Computed values

Calculations on the initial uptake of HfCl4 after the inhibitor acetic acid (100 Pa; a full layer wherever it stays) on pristine Pt(111) compared to a-SiO2 with a surface OH density of 4.1 per nm² (p_precursor = 10 Pa) with transition-state theory on optB88-vdW//r²SCAN+rVV10 (no better than guessing on published processes) (remark: r2SCAN+rVV10 missed its lab check on sticking probabilities; first steps on ideal surfaces, not a film's selectivity; one patch of a glass that a learned potential made; the limits are for a further step that takes 1 s or no time; the slab has a lower form; this approach missed its lab check on selectivity; uptake on Pt(111) is rough; uptake on SiO2 may be too low) yield a lower bound on the orders of magnitude by which uptake is faster on Pt(111) than on SiO2 at 150 °C of -0.3 and a maximum log10 ratio of uptake rates, Pt(111) over SiO2, at 150 °C (upper bound) of 2.0.